Calculated properties

Compound	Space group	Case	Method	Electron work function [eV]
palladium tin selenide (PdSnSe2)	Pmn21	(010) face	r²SCAN+rVV10	5.2